Simulation summary

## HfWN2 in #156
rSCAN results
remark: doubtful: it includes the strain energy of another functional's geometry
ΔHf: -0.8 eV per atom

## CrFeAl2Ge2 in #115, +2% biaxial strain parallel to (100)
PET-OMat-S (machine-learned potential) results
strain energy Es: 8.563 meV per atom
half-trace of the in-plane stress tensor (compression negative): 4.301 GPa

## Zr2V2GeSi in #99
PBEsol results
ΔHf: -0.8 eV per atom

## TiMoSi2 in #25, +1.5% biaxial strain parallel to (001)
TPSS results
density of electronic states g(E) within roughly 0.2 eV on either side of the Fermi level: 0.446 states/eV per atom
mean Fermi speed: 5.423 10⁵ m/s

## Na2BaSi4 in #46
PET-OMat-S (machine-learned potential) results
remark: without LO-TO splitting
highest phonon wavenumber at q = 0 (without LO–TO splitting): 487 cm⁻¹

## AlB2P3 in #164
PBE+D3(BJ) results
volume per atom: 15 Å³ per atom

## BaPbZrNbO6 in P4mm
LDA results
volume per atom: 14 Å³ per atom

## ZnReN2 in #194
r²SCAN+rVV10 results
density of electronic states g(E) within roughly 0.2 eV on either side of the Fermi level: 0.259 states/eV per atom